Within LDA, SnPbPBr [P2/m] is found to have a heat of formation of -0.51 eV/atom.